Simulation summary

Ba2SnTiO6 (barium tin titanium oxide) [P4/mmm] / DFT (PBE) / average volume per atom: 14.1 Å³ per atom